First-principles data

At the ωB97M-V/C-PCM//B3LYP-D4 level, Si–Ge bond cleavage in SiH₂(OH)-Ge(SiH₃)₃ (a cluster model of SiGe) by F⁻ in aqueous solution (associative pathway, 3 additional explicit waters, etchant concentration 1 mol/L) (remark: this method missed its lab check; the change with temperature is unreliable; ωB97M-V's barriers for Ge and SiGe are far above those from measured etch rates) shows a log10 of the pseudo-first-order Eyring rate constant per bond in s⁻¹ at 80 °C and 1 mol/L etchant of 4.6.
At the r2SCAN-D4/SMD//B3LYP-D4 level, the Si(OSiH₃)₂(OH)-NHSiH₃ + OH⁻ reaction in water (Si–N cleavage, silicon oxynitride cluster model) (associative pathway, 3 additional explicit waters, etchant concentration 1 mol/L) (remark: this method missed its lab check; the change with temperature is unreliable; ωB97M-V's Si-N barriers are far below those from measured etch rates) shows a log10 of the pseudo-first-order Eyring rate constant per bond in s⁻¹ at 80 °C and 1 mol/L etchant of 6.2.
At the DLPNO-CCSD(T)/CBS//B3LYP-D4 plus ωB97M-V/SMD solvation level, the Si–Cl cleavage reaction of SiCl(OH)₂-Cl with OH⁻ in water (reactants plus 3 explicit H2O, etchant conc. 1 M, direct non-adduct route) (remark: this method missed its lab check; the change with temperature is unreliable) shows a log10 of the pseudo-first-order Eyring rate constant per bond in s⁻¹ at 80 °C and 1 mol/L etchant of 5.3.
At the r2SCAN-D4/SMD//B3LYP-D4 level, the Si–Cl cleavage reaction of SiCl₂(OH)-Cl with OH⁻ in water (associative pathway, 3 additional explicit waters, etchant concentration 1 mol/L) (remark: this method missed its lab check; the change with temperature is unreliable) shows a log10 of the pseudo-first-order Eyring rate constant per bond in s⁻¹ at 80 °C and 1 mol/L etchant of 2.4.
According to LC-ωPBE-D3(BJ)/SMD//B3LYP-D4, the cleavage by aqueous HF₂⁻ of the Si–N bond in the hydrogen-rich nitride or polysilazane cluster model SiH₂(NH₂)-NHSiH₃ (associative pathway, 3 additional explicit waters, etchant concentration 1 mol/L) (remark: this method missed its lab check; the change with temperature is unreliable; probably overstates the barrier, as another protonated group would leave first; ωB97M-V's Si-N barriers are far below those from measured etch rates) has a log10 of the pseudo-first-order Eyring rate constant per bond in s⁻¹ at 80 °C and 1 mol/L etchant of 5.9.
According to ωB97M-V/C-PCM//B3LYP-D4, the aqueous cleavage of the Ga-P bond of Ga(OH)2(H2O)-PH2 (a cluster model of GaP) by acetic acid (3 further explicit waters, etchant at 1 mol/L, a path on which the metal first binds the new group) (remark: this method missed its lab check; the change with temperature is unreliable; the metal has fewer neighbors than in many solids, so may react far more easily than its film; the metal may hold too few waters; ωB97M-V's barriers on metals are below measured ones) has a log10 of the pseudo-first-order Eyring rate constant per bond in s⁻¹ at 80 °C and 1 mol/L etchant of 2.0.
At the PBE0-D3(BJ)/SMD//B3LYP-D4 level, water-induced Si–O bond scission in aqueous Si(OSiH₃)₃-OH (a molecular model of SiO₂) (associative reaction in pure water with 3 more waters included explicitly) (remark: this method missed its lab check; the change with temperature is unreliable) shows a log10(k_Eyring/s⁻¹) per bond at 80 °C in pure water of -0.1 and a log10(k_Eyring/s⁻¹) per bond at 160 °C in pure water of 0.5.
At the LC-ωPBE-D3(BJ)/SMD//B3LYP-D4 level, In-P cleavage by aqueous acetic acid in an In(OH)₂(H₂O)-PH₂ cluster representing InP (3 additional explicit water molecules, 1 M etchant, pathway in which the metal first binds the incoming group) (remark: this method missed its lab check; the change with temperature is unreliable; the metal has fewer neighbors than in many solids, so may react far more easily than its film; the metal may hold too few waters; ωB97M-V's barriers on metals are below measured ones) shows a log10 of the pseudo-first-order Eyring rate constant per bond in s⁻¹ at 80 °C and 1 mol/L etchant of 0.2.